Within HSE06+rVV10 on r2SCAN+rVV10 geometries, one Ru atom on free-standing monolayer h-BN with a four-atom hole (one B and its three neighbours) (remark: the same calculation in r2SCAN+rVV10 missed its lab check) is found to have a maximum binding energy over all sites, relative to the free atom (positive = bound) of 4.04 eV and an energy at the most stable site relative to an adatom on the pristine sheet of -3.24 eV.